* BaRhPdAl$_5$ (space group Imm2, orthorhombic): r²SCAN (remark: metallic, and in good metals electrons carry most of the heat) bulk modulus divided by modulus of rigidity 1.51, speed of sound (longitudinal) 4.95 km/s, transverse speed of sound 2.93 km/s, average sound velocity 3.25 km/s, Debye temperature θ$_D$ 358 K, lower limit of lattice thermal conductivity 0.82 W m-1 K-1
* La$_3$Ag$_2$Au (space group P4/mmm, tetragonal): r²SCAN reflectance dip wavelength 630 nm, R at the reflectance dip 52 %
* CaSn$_2$O$_2$(PO$_4$)$_2$ (space group Fddd, orthorhombic): r²SCAN C$_{44}$ 54.3 GPa, C$_{55}$ 50.1 GPa, C$_{66}$ 90.5 GPa
* NiCm6Si2S14 (space group P3): r²SCAN hull distance 0.0 meV/atom, cohesive energy E$_c$ 5.15 eV atom⁻¹, mass per unit volume 6.86 g/cm3, M$_{tot}$ 0.00 μB per formula unit, heat of formation with spin-orbit effects included -1.742 eV atom⁻¹
* DyTiGe (space group P4/nmm, tetragonal): r²SCAN ΔE$_f$ -0.8 eV atom⁻¹
* LiBiI4 (space group P2/m): r2SCAN+rVV10 shifted to the HSE06 gap static index of refraction (electronic only) 2.47, ion-clamped dielectric constant 6.10, n at 589 nm 2.71, long-wavelength Δn 0.092, refractive-index anisotropy at 589 nm 0.138, absorption threshold for vertical transitions at α = 1 μm⁻¹ 2.77 eV
* sillenite-type Bi$_{12}$GeO$_{20}$: r²SCAN first-order pressure coefficient of the electronic gap -21.0 meV/GPa, calculated slope of E$_g$ versus the natural logarithm of volume 1.31 eV, calculated dE_g^dir/d ln V 0.74 eV, hydrostatic bulk modulus 62.6 GPa [observed: bulk modulus = 63.3 GPa]
* CaPr$_2$B$_{10}$O$_{19}$ (space group C2, monoclinic): r²SCAN praseodymium 5d occupation number per atom 1.1, occupied Pr 5d band center relative to the valence band maximum -2.81 eV, boron 2p occupation number per atom 1.1, occupied B 2p band center relative to the valence band maximum -5.25 eV, oxygen 2p occupation number per atom 4.9, occupied O 2p band center relative to the valence band maximum -3.06 eV